Simulation summary

Compound  Symmetry  Functional  Result
monoclinic Pr1 Rb2 S4 Tm1  P2/m, no. 10  r2SCAN+rVV10 shifted to the HSE06 gap  RI (λ = 589 nm, ⊥ ab plane) 2.18; real part of the refractive index for E ∥ b at 589 nm 2.30; refractive index n along [100] at λ = 589 nm 2.31
monoclinic B2 Se7 Tl2  C2/c, no. 15  r2SCAN with spin–orbit coupling  spin splitting ΔEVB 0.00 meV; linear-in-k valence-band spin-splitting parameter 0.00 eV Å; conduction band spin-splitting energy 0.00 meV; spin-splitting strength α in the conduction band 0.00 eV Å
BaTi12S16  Cm  DFT (r2SCAN)  average Bader volume per Ba atom 29.6 Å³; average Bader volume per Ti atom 9.5 Å³; average Bader volume per S atom 23.6 Å³
Ba4Ga2Te2S5  P4/mbm  r2SCAN+rVV10  linear pressure coefficient of Eg -2.3 meV/GPa; theoretical ∂Eg/∂(ln V) 0.10 eV; theoretical rate of change of the minimum vertical gap with the natural logarithm of volume 0.16 eV; bulk modulus B 42.1 GPa
orthorhombic La5 Rh4  Pnma, no. 62  DFT (r2SCAN)  La 5d electron count per atom (filled states) 2.1; normalized first moment of the occupied La 5d projected density of states about EF -2.21 eV; La 4f electron count per atom (filled states) 0.2; normalized first moment of the occupied La 4f projected density of states about EF -1.90 eV; Rh 4d electron count per atom (filled states) 8.4; normalized first moment of the occupied Rh 4d projected density of states about EF -2.35 eV
monoclinic Rh2 Sr5  C2/c, no. 15  DFT (r2SCAN)  bulk resistivity times mean free path along the axis where the product is largest 67.1 ×10⁻¹⁶ Ω m²
tetragonal C1 Cu1 La1 Mn1  P4/nmm, no. 129  DFT (r2SCAN)  electric field gradient (EFG) Vzz at lanthanum nuclei -15.0 ×10²¹ V/m²; La quadrupolar asymmetry parameter ηQ 0.00; abs(CQ) for La 74.6 MHz; highest-frequency La NQR line 16.0 MHz; electric field gradient (EFG) Vzz at manganese nuclei 4.08 ×10²¹ V/m²; Mn quadrupolar asymmetry parameter ηQ 0.00
tetragonal Al1 Ga3 Ir4 Y2  P-4m2, no. 115  DFT (r2SCAN)  closest Ir–Ga contact distance 2.44 Å; closest Ir–Al contact distance 2.49 Å; closest Y–Ga contact distance 3.15 Å